According to optB88-vdW//rev-vdW-DF2, the reaction HCHO* → HCO* + H* on Mo(321) (remark: the same calculation in rev-vdW-DF2 missed its lab check) has an E_a from the adsorbed reactant of 0.52 eV and a saddle-point energy with respect to the gaseous reactant of -1.94 eV.
At the r²SCAN+rVV10//rev-vdW-DF2 level, AlH(CH3)2(a) → Al(CH3)2(a) + H(a) on the Al-terminated (100) face of RuAl (remark: the same calculation in rev-vdW-DF2 missed its lab check) shows an E_a from the adsorbed reactant of 1.28 eV and a saddle-point energy with respect to the gaseous reactant of -0.96 eV.
At the r²SCAN+rVV10//rev-vdW-DF2 level, the reaction Sc(CH3C(O)CHC(CH2)O)(acac)* → Sc(acac)* + CH3C(O)CHC(CH2)O* on Al/Sc-terminated Al3Sc(111) (acac: acetylacetonate) (remark: the same calculation in rev-vdW-DF2 missed its lab check) shows an E_a from the adsorbed reactant of 2.10 eV.
According to rev-vdW-DF2, the dissociation of adsorbed SiBr3CH3 into adsorbed SiBr3 and CH3 on Si-terminated hexagonal MoSi2(10-11) (remark: this method missed its lab check) has an E_a from the adsorbed reactant of 1.80 eV and a saddle-point energy with respect to the gaseous reactant of 1.25 eV.
According to rev-vdW-DF2, CHC* ⟶ C2* + H* at the Si-terminated (011) facet of PtSi (lattice constants b < a < c) (remark: this method missed its lab check) has an E_a from the adsorbed reactant of 1.98 eV.
According to r²SCAN+rVV10//rev-vdW-DF2, the reaction cyclo[C(CC)CHCHCHCHCH]* → cyclo[C(CC)CCHCHCHCH]* + H* on Ru(10-15) (remark: the same calculation in rev-vdW-DF2 missed its lab check) has an E_a from the adsorbed reactant of 0.71 eV.
At the RPBE//rev-vdW-DF2 level, the elementary step SiCl3* → SiCl2* + Cl* on the Ru/Si-terminated (110) surface of RuSi in the CsCl structure type (remark: the saddle is mainly another motion than the bond's breaking) shows an E_a from the adsorbed reactant of 0.81 eV.
At the rev-vdW-DF2 level, CHCHNH* → CHCHN* + H* on Al/Ni-terminated NiAl(110) (remark: this method missed its lab check) shows an E_a from the adsorbed reactant of 1.32 eV.
At the optB88-vdW//rev-vdW-DF2 level, HCO* → CO* + H* on Al/Ir-terminated IrAl(110) (remark: the same calculation in rev-vdW-DF2 missed its lab check) shows an E_a from the adsorbed reactant of 0.87 eV.
According to RPBE//rev-vdW-DF2, Al(CH3)F(a) → Al(CH3)(a) + F(a) on the Al-terminated (110) face of Al3Ta (remark: the top lies below the separated reactants or products) has an E_a from the adsorbed reactant of 0.55 eV.
At the r²SCAN+rVV10//rev-vdW-DF2 level, HCN* decomposition to CN* + H* on the Si termination of C49-TiSi2(021) in the a < c < b cell setting (remark: the same calculation in rev-vdW-DF2 missed its lab check) shows an E_a from the adsorbed reactant of 1.04 eV and a saddle-point energy with respect to the gaseous reactant of -0.98 eV.
According to optB88-vdW//rev-vdW-DF2, NCCN(a) → CCN(a) + N(a) on the Ir(211) facet (remark: the same calculation in rev-vdW-DF2 missed its lab check) has an E_a from the adsorbed reactant of 0.52 eV.
According to RPBE//rev-vdW-DF2, BHCl2(a) → BCl2(a) + H(a) on the W(110) facet has an E_a from the adsorbed reactant of 0.51 eV and a saddle-point energy with respect to the gaseous reactant of -0.98 eV.
At the rev-vdW-DF2 level, the reaction Rh(cod)(Cp)* → Rh(Cp)* + cod* on Rh(111) precovered with 3.8 NH per nm² (1.57 nm² cell, cod: 1,5-cyclooctadiene) (remark: this method missed its lab check on clean surfaces' barriers; DFT didn't follow the whole path) shows an E_a from the adsorbed reactant of 1.94 eV and a saddle-point energy with respect to the gaseous reactant of 0.94 eV.
According to optB88-vdW//rev-vdW-DF2, the elementary step MoO(NH)(OH)Cl2* → MoO(NH)Cl2* + OH* on the Mo/N termination of β-Mo2N(001) (remark: the same calculation in rev-vdW-DF2 missed its lab check) has an E_a from the adsorbed reactant of 0.59 eV.
At the optB88-vdW//rev-vdW-DF2 level, the reaction CH3C(CH)NCCHN* → CH3C(C)NCCHN* + H* on Al/Co-terminated CoAl(110) (remark: the same calculation in rev-vdW-DF2 missed its lab check) shows an E_a from the adsorbed reactant of 0.36 eV.
At the optB88-vdW//rev-vdW-DF2 level, the reaction Ti(CH3CH(CH2)CH3)I3* → Ti(CH3C(CH2)CH3)I3* + H* on Al-terminated γ-TiAl(110) (remark: the same calculation in rev-vdW-DF2 missed its lab check; further bonds break past the saddle) shows an E_a from the adsorbed reactant of 1.13 eV.
According to r²SCAN+rVV10//rev-vdW-DF2, the reaction OH* → H* + O* on Co(0001) (remark: the same calculation in rev-vdW-DF2 missed its lab check) has an E_a from the adsorbed reactant of 1.14 eV.
According to r²SCAN+rVV10//rev-vdW-DF2, CH3CH2CH2* → CH3CHCH2* + H* on the N-terminated ε-TaN(10-11) surface (remark: the same calculation in rev-vdW-DF2 missed its lab check) has an E_a from the adsorbed reactant of 0.33 eV.
According to optB88-vdW//rev-vdW-DF2, the reaction CH3NH* → CH3* + NH* on Ni(111) (remark: the same calculation in rev-vdW-DF2 missed its lab check) has an E_a from the adsorbed reactant of 1.19 eV.
At the optB88-vdW//rev-vdW-DF2 level, SiH3I* → SiH3* + I* on Co/Si-terminated CoSi(100) (remark: the same calculation in rev-vdW-DF2 missed its lab check; it probably has a faster way to split) shows an E_a from the adsorbed reactant of 0.26 eV and a saddle-point energy with respect to the gaseous reactant of -1.69 eV.
At the RPBE//rev-vdW-DF2 level, CH3* → CH2* + H* on the Si-terminated tetragonal WSi2(112) surface (remark: the surface itself rearranges) shows an E_a from the adsorbed reactant of 1.78 eV.
According to optB88-vdW//rev-vdW-DF2, splitting of CH3NH2* into co-products CH3* and NH2* on the (111) face of copper (remark: the same calculation in rev-vdW-DF2 missed its lab check) has an E_a from the adsorbed reactant of 2.25 eV and a saddle-point energy with respect to the gaseous reactant of 1.38 eV.
According to RPBE//rev-vdW-DF2, the reaction SiH2SiH2* → 2 SiH2* on Si-terminated MnP-type RhSi(011) (axes b < a < c) has an E_a from the adsorbed reactant of 0.48 eV.
At the RPBE//rev-vdW-DF2 level, the reaction Ti(CH3CH(CH3)O)4(NH2)* → Ti(CH3CH(CH3)OH)(CH3CH(CH3)O)3(NH)* on N/Ti-terminated TiN(100) shows an E_a from the adsorbed reactant of 1.44 eV.
At the optB88-vdW//rev-vdW-DF2 level, AlBr2(a) → AlBr(a) + Br(a) on the Al-terminated (110) face of Al3Ti (remark: the same calculation in rev-vdW-DF2 missed its lab check) shows an E_a from the adsorbed reactant of 0.32 eV.
According to optB88-vdW//rev-vdW-DF2, CH3NHCH2(a) → CH3NHCH(a) + H(a) on the Si-terminated (111) face of CoSi2 (remark: the same calculation in rev-vdW-DF2 missed its lab check) has an E_a from the adsorbed reactant of 0.58 eV.
According to RPBE//rev-vdW-DF2, the reaction cyclo[CH(Si)CHCHCHCH]* → (Cp)* + Si* on Ni-terminated δ-Ni2Si(100) (axes b < a < c) has an E_a from the adsorbed reactant of 0.62 eV.